First-principles data

formula & space group & case & functional & remark & result \\
\hline
GaAl3N4 & P3m1 & +1.6% uniaxial strain along [0001] & PET-MAD-S 1.6+D3(BJ) (machine-learned potential) & - & E_strain 2.789 meV atom⁻¹; uniaxial stress σ (positive in tension) 5.384 GPa \\
InGaAlP3 & P3m1 & +3% shear strain between [0001] and [11-20] & GGA-PBEsol & - & E_strain 2.229 meV atom⁻¹; τ 1.079 GPa \\
magnesium monoxide & - & +1.5% biaxial strain in the (111) plane & r2SCAN meta-GGA & - & E_strain 5.264 meV atom⁻¹; half-trace of the in-plane stress tensor (compression negative) 5.893 GPa \\
ordered Mg0.25Cd0.75S0.5Se0.5 & Cm & -1% biaxial strain in the (001) plane & SevenNet-l3i5+D3(BJ) (machine-learned potential) & - & E_strain 0.817 meV atom⁻¹; half-trace of the in-plane stress tensor (compression negative) -0.501 GPa \\
MnFeCo4Ni2 & P3m1 & -2% biaxial strain in the (0001) plane & PET-OMat-S (machine-learned potential) & - & E_strain 8.343 meV atom⁻¹; half-trace of the in-plane stress tensor (compression negative) -5.228 GPa \\
TiMo2VTe8 & Pm & -3.6% biaxial strain in the (001) plane, other dimensions held & PBE+D3(BJ) & doubtful & E_strain 34.62 meV atom⁻¹ \\
MgZnO2 & P3m1 & -1.5% uniaxial strain along [0001] & rigid-ion Morse (force field) & - & E_strain 0.531 meV atom⁻¹; uniaxial stress σ (positive in tension) -0.888 GPa \\
ordered Ba0.5Sr0.5RuO3 & Imm2 & -0.8% biaxial strain in the (001) plane & MACE-MPA-0 (machine-learned potential) & - & E_strain 1.247 meV atom⁻¹; half-trace of the in-plane stress tensor (compression negative) -1.937 GPa \\